First-principles data

Q: What does HSE06 on r²SCAN geometries give for an O atom (bonded to 2 Ga and 1 Zn; 1.96 Å from the defect) at an O vacancy holding one H (charge +1; as H on metal; the missing O was bonded to 1 In, 2 Ga and 1 Zn; nearest metals Ga at 2.0 Å, Ga at 2.2 Å, Zn at 2.2 Å, In at 2.6 Å and Ga at 2.9 Å) in amorphous In-Ga-Zn oxide (In:Ga:Zn = 2:3:1) (remark: such values missed their lab check; a learned potential made the glass; includes a lasting rearrangement of the glass; the sign means little, as η is near 1)?
A: The ¹⁷O C_Q is 5.02 MHz.